DFT results

[GGA-PBEsol] diffusion of Cu along the Σ9 (221)[1-10] symmetric tilt grain boundary of fcc Al (remark: the same calculation in r2SCAN missed its lab check): relative energy of substitutional Cu, referenced to the most stable Cu state there = 0.15 eV, ΔE(Cu_Al–V_Al) vs. the lowest-energy Cu configuration there = 0.47 eV, Cu interstitial(cy) energy relative to the Cu ground-state configuration there = 0.00 eV